Calculated properties

Ca4Ta2O9 (P-3c1, trigonal); the study of doping limits (r²SCAN, against HSE06's band edges); n-type doping limit below the conduction-band bottom: 1.13 eV; p-type doping limit above the valence-band top: 1.55 eV
K2ZrSi2O7 (P21/c); the study of doping limits (r²SCAN, against HSE06's band edges); n-type doping limit below the conduction-band bottom: 1.08 eV
KSbS2 (C2/c, monoclinic); the study of doping limits (r²SCAN+rVV10, against HSE06's band edges); n-type doping limit below the conduction-band bottom: 0.42 eV
Sc4Al2O9 (P21/c); the study of doping limits (r²SCAN, against HSE06's band edges); n-type doping limit below the conduction-band bottom: 1.24 eV; p-type doping limit above the valence-band top: 2.33 eV
Ga2SbP (I-42d, tetragonal); the study of doping limits (r²SCAN, against HSE06's band edges); n-type doping limit below the conduction-band bottom: 0.07 eV; p-type doping limit above the valence-band top: -0.76 eV
2H delafossite AgAlO2; the study of doping limits (r²SCAN, against HSE06's band edges); n-type doping limit below the conduction-band bottom: 0.55 eV; p-type doping limit above the valence-band top: -0.61 eV
CdBeS2 (Pna21, orthorhombic); the study of doping limits (r²SCAN, against HSE06's band edges); n-type doping limit below the conduction-band bottom: 0.45 eV; p-type doping limit above the valence-band top: -0.09 eV
perovskite SrBiO3; the study of doping limits (r²SCAN, against HSE06's band edges); n-type doping limit below the conduction-band bottom: 0.55 eV; p-type doping limit above the valence-band top: 0.21 eV
chalcopyrite CdSiAs2 (I-42d, tetragonal); the study of doping limits (r²SCAN, against HSE06's band edges); n-type doping limit below the conduction-band bottom: 0.03 eV; p-type doping limit above the valence-band top: -0.34 eV
SrSiO3 (Pm-3m); the study of doping limits (r²SCAN, against HSE06's band edges); n-type doping limit below the conduction-band bottom: 0.60 eV; p-type doping limit above the valence-band top: 0.87 eV; lower doping limit: 0.60 eV
InRhO3 (P21/c, monoclinic); the study of doping limits (r²SCAN, against HSE06's band edges); n-type doping limit below the conduction-band bottom: 0.535 eV; p-type doping limit above the valence-band top: -0.80 eV
AgZnInS3 (Cm, monoclinic); the study of doping limits (r²SCAN, against HSE06's band edges); n-type doping limit below the conduction-band bottom: 0.176 eV; p-type doping limit above the valence-band top: 0.24 eV
Ga2SiTe (I-42d, tetragonal); the study of doping limits (r²SCAN+rVV10, against HSE06's band edges); n-type doping limit below the conduction-band bottom: 0.48 eV; p-type doping limit above the valence-band top: 0.05 eV; higher doping limit: 0.48 eV
NbVO5 (P4/nmm, tetragonal); the study of doping limits (r²SCAN, against HSE06's band edges); n-type doping limit below the conduction-band bottom: -0.90 eV
BaLa2ZnS5 (I4/mcm, tetragonal); the study of doping limits (r²SCAN, against HSE06's band edges); n-type doping limit below the conduction-band bottom: -0.064 eV; p-type doping limit above the valence-band top: 0.42 eV
Zr3SiO8 (I-42m, tetragonal); the study of doping limits (r²SCAN, against HSE06's band edges); n-type doping limit below the conduction-band bottom: 0.31 eV; p-type doping limit above the valence-band top: 1.41 eV
pyrochlore Sc2Ge2O7; the study of doping limits (r²SCAN, against HSE06's band edges); n-type doping limit below the conduction-band bottom: 1.685 eV; p-type doping limit above the valence-band top: 1.53 eV
Ag2In2TeSe3 (C2, monoclinic); the study of doping limits (r²SCAN+rVV10, against HSE06's band edges); n-type doping limit below the conduction-band bottom: -0.041 eV; p-type doping limit above the valence-band top: 0.13 eV
In2GaAs3 (I-4m2, tetragonal); the study of doping limits (r²SCAN+rVV10, against HSE06's band edges); n-type doping limit below the conduction-band bottom: -0.94 eV; p-type doping limit above the valence-band top: -0.72 eV
CuInSeS (I212121, orthorhombic); the study of doping limits (r²SCAN, against HSE06's band edges); n-type doping limit below the conduction-band bottom: -0.23 eV; p-type doping limit above the valence-band top: -0.15 eV; higher doping limit: -0.15 eV
Mg3BN3 (P63/mmc, hexagonal); the study of doping limits (r²SCAN, against HSE06's band edges); n-type doping limit below the conduction-band bottom: -0.96 eV; p-type doping limit above the valence-band top: 0.67 eV; lower doping limit: -0.96 eV
CuIn2PSe2 (I-4m2, tetragonal); the study of doping limits (r²SCAN, against HSE06's band edges); n-type doping limit below the conduction-band bottom: -0.23 eV; p-type doping limit above the valence-band top: 0.38 eV; lower doping limit: -0.23 eV
SnGe4Te4S (R3m, rhombohedral); the study of doping limits (r²SCAN, against HSE06's band edges); n-type doping limit below the conduction-band bottom: 0.72 eV; p-type doping limit above the valence-band top: -0.34 eV
AgAlS2 (P3m1); the study of doping limits (r²SCAN, against HSE06's band edges); n-type doping limit below the conduction-band bottom: 1.35 eV